Computed values

Formula, System, Method, "Shortest N-Rh distance (adsorbate N, surface Rh) [Å]", N–H bond length in the adsorbate [Å], r(N–N) within the adsorbate [Å]
NH2NH* on Rh(111) with C5H5 preadsorbed at 1.3 nm⁻², slab area 1.57 × 10⁻¹⁴ cm² per cell, rev-vdW-DF2, 2.07, 1.03, 1.45